Q: What does GGA-PBEsol give for Zn7S4TeSe2 (Cm)?
A: The effective mass of electrons is 0.13 mₑ.

Task: estimate the GGA-PBEsol result for triclinic AlInTeS$_5$ (P1, No. 1).
Answer: effective mass of electrons 0.84 mₑ

Q: What does GGA-PBEsol give for cubic CaZn$_3$O$_4$ (P$\bar{4}$3m, No. 215)?
A: The effective mass of electrons is 0.25 mₑ.

Q: What does LMBJ give for tetragonal Li$_3$AgCl$_4$ (I$\bar{4}$2m, No. 121)?
A: The effective mass of electrons is 0.64 mₑ.

Q: What does GGA-PBEsol give for half-Heusler VCoGe?
A: The effective mass of electrons is 0.38 mₑ.

Task: estimate the LMBJ result for Lu4Se5S (Pm).
Answer: effective mass of electrons 0.70 mₑ

Q: What does r2SCAN+rVV10 give for rhombohedral CaMnSiCO$_6$ (R3, No. 146)?
A: The effective mass of electrons is 0.65 mₑ.

Q: What does GGA-PBEsol give for tetragonal ordered Mo$_{0.5}$W$_{0.5}$O$_3$ (P4/n, No. 85) (remark: doubtful)?
A: The effective mass of electrons is 0.25 mₑ.

Q: What does r²SCAN give for triclinic MgP$_4$O$_8$ (P$\bar{1}$, No. 2) (remark: doubtful: two programs disagree under PBEsol)?
A: The effective mass of electrons is 8.66 mₑ.

Q: What does HSE give for monoclinic Ag$_2$Bi$_2$SeTe$_3$ (C2/m, No. 12)?
A: The effective mass of electrons is 0.11 mₑ.

Task: estimate the GGA-PBEsol result for tetragonal TiSi$_4$C$_5$ (I$\bar{4}$m2, No. 119) (remark: doubtful).
Answer: effective mass of electrons 1.42 mₑ

Task: estimate the r²SCAN result for rhombohedral Mg$_4$SnSSe$_4$ (R3m, No. 160).
Answer: effective mass of electrons 0.30 mₑ

Q: What does r²SCAN give for monoclinic Sn$_2$GeSiO$_8$ (C2/m, No. 12)?
A: The effective mass of electrons is 0.26 mₑ.

Q: What does mBEEF give for CaTa2O6 (P4/mmm) (remark: doubtful)?
A: The effective mass of electrons is 0.43 mₑ.

Task: estimate the r²SCAN result for In4Ga2AsP3Sb2 (P1) (remark: doubtful: the gap is so narrow that the bands may be inverted).
Answer: effective mass of electrons 0.04 mₑ

Task: estimate the HSE result for AgSnGaF6 (P3).
Answer: effective mass of electrons 0.83 mₑ

Task: estimate the r2SCAN+rVV10 result for rhombohedral Li$_2$ReBr$_6$ (R$\bar{3}$, No. 148) (remark: not the ground state; doubtful).
Answer: effective mass of electrons 1.89 mₑ

Q: What does GGA-PBEsol give for rhombohedral Zn$_2$TiGeO$_6$ (R3, No. 146)?
A: The effective mass of electrons is 1.57 mₑ.

Task: estimate the r²SCAN result for trigonal TlSnGaF$_6$ (P3, No. 143).
Answer: effective mass of electrons 0.75 mₑ

Q: What does r²SCAN give for RbK2NaBr4 (P2/m)?
A: The effective mass of electrons is 0.38 mₑ.

Task: estimate the r²SCAN result for YTlSTe (R3m).
Answer: effective mass of electrons 1.04 mₑ

Task: estimate the r²SCAN result for rhombohedral KNbO3 (R3m) (remark: doubtful).
Answer: effective mass of electrons 0.78 mₑ

Q: What does rSCAN give for trigonal AlAsSiSe (P3m1, No. 156) (remark: doubtful)?
A: The effective mass of electrons is 0.52 mₑ.

Q: What does TASK give for orthorhombic barium aluminum sulfide (BaAl$_2$S$_4$) (Ama2, No. 40)?
A: The effective mass of electrons is 0.69 mₑ.

Task: estimate the r2SCAN+SOC result for Sc3InBN5 (Imm2).
Answer: effective mass of electrons 1.56 mₑ

Task: estimate the HSE result for rhombohedral BaCaBiPO$_6$ (R3, No. 146) (remark: doubtful).
Answer: effective mass of electrons 0.50 mₑ

Q: What does LDA give for monoclinic BaCu$_2$SiTe$_3$Se (Cm, No. 8)?
A: The effective mass of electrons is 0.14 mₑ.

Q: What does r²SCAN give for Zr3Pd4Bi4 (I-42m)?
A: The effective mass of electrons is 0.27 mₑ.

Q: What does GGA-PBEsol give for Ba3BeN2O (P4/mmm)?
A: The effective mass of electrons is 0.50 mₑ.

Q: What does r²SCAN give for hexagonal ScAgO$_2$ (P6$_3$/mmc, No. 194) (+1% (0001) biaxial strain, out-of-plane dimension fixed)?
A: The effective mass of electrons is 0.60 mₑ.

Task: estimate the TM result for monoclinic RbCsAg$_2$Au$_2$P$_2$ (C2, No. 5) (remark: doubtful).
Answer: effective mass of electrons 0.36 mₑ

Q: What does HSE give for LiClF6 (R-3) (remark: doubtful: it relaxed to a cell whose proportions differ from the given one's by over 8%)?
A: The effective mass of electrons is 4.16 mₑ.